Simulation summary

## monoclinic HfO2 [P21/c], La on Hf's site, charge +2, spin 3/2, about C1 symmetry, nucleus: O with 3 Hf at 2.09 to 2.24 Å and 1 O at 2.31 Å, 5.25 Å from the atom with the most spin
DD-PBE0 on HSE06 geometries results
remark: a lower, rearranged state exists
isotropic ¹⁷O hyperfine coupling a: -16.9 MHz
axial ¹⁷O hyperfine coupling b (A∥ = a + 2b): -22.0 MHz
quadrupole coupling eQVzz/h of ¹⁷O: -6.73 MHz
net spin on the atom (in its Voronoi cell): 0.413 electrons

## wurtzite ZnO [P63mc], P on O's site, charge 0, spin 1/2, about C1 symmetry, nucleus: O with 4 Zn at 1.97 to 1.98 Å, 3.22 Å from the atom with the most spin
PBEsol on HSE06 geometries results
isotropic ¹⁷O hyperfine coupling a: -19.1 MHz
axial ¹⁷O hyperfine coupling b (A∥ = a + 2b): -10.7 MHz
quadrupole coupling eQVzz/h of ¹⁷O: -0.71 MHz
net spin on the atom (in its Voronoi cell): 0.070 electrons

## alpha-Al2O3 [R-3c], interstitial Fe, charge +3, spin 1/2, about Ci symmetry, nucleus: O with 1 Fe at 1.88 Å and 4 Al at 1.91 to 2.15 Å, 1.88 Å from the atom with the most spin, mean of 2 alike
HSE06 hybrid DFT results
isotropic ¹⁷O hyperfine coupling a: 0.61 MHz
axial ¹⁷O hyperfine coupling b (A∥ = a + 2b): -3.58 MHz
quadrupole coupling eQVzz/h of ¹⁷O: -3.05 MHz
field-gradient asymmetry η: 0.88
net spin on the atom (in its Voronoi cell): 0.001 electrons
net p spin on the atom (in its PAW sphere): -0.002 electrons

## baddeleyite (ZrO2), C on the O site (C_O), charge +2, spin 1, on the O site with 3 Zr at a mean 2.09 Å, about C1 symmetry, nucleus: O with 4 Zr at 2.15 to 2.28 Å, 2.67 Å from the atom with the most spin
PBEsol on HSE06 geometries results
remark: this charge is never the stable one; the ground state is unsure
isotropic ¹⁷O hyperfine coupling a: -5.61 MHz
axial ¹⁷O hyperfine coupling b (A∥ = a + 2b): -2.38 MHz
quadrupole coupling eQVzz/h of ¹⁷O: -0.51 MHz
net spin on the atom (in its Voronoi cell): 0.043 electrons